Simulation summary

crystal & space group & case & theory & remark & result \\
\hline
Sn$_3$PtS$_7$Se & Cm & Sb at the Sn position (next to 6 S), sublattice concentration 1/6 & hybrid DFT (HSE06) & doubtful: it includes the strain energy of another functional's geometry & substitution energy E$_{sub}$ 1.32 eV \\
TiMoNi$_2$Al$_4$ & Pmm2 & neutral Ni vacancy (next to 6 Al, 4 Ni and 2 Ti), 32-atom supercell, referenced to the pure elements & hybrid DFT (HSE06) & doubtful: it includes the strain energy of another functional's geometry & defect formation energy 1.29 eV \\
Cs$_2$SrGe$_2$Se$_4$ & C2/m & - & revTPSS & - & direction-averaged hole mass m$_h$ (harmonic mean) 0.566 mₑ \\
ordered Hf$_{3.5}$Ti$_{0.5}$Mo$_3$ & Pm & - & HISS & doubtful: it includes the strain energy of another functional's geometry & ΔE$_{mix}$ vs. R$\bar{3}$m Ti$_4$Mo$_3$ and R$\bar{3}$m Hf$_4$Mo$_3$ 4.531 meV atom⁻¹ \\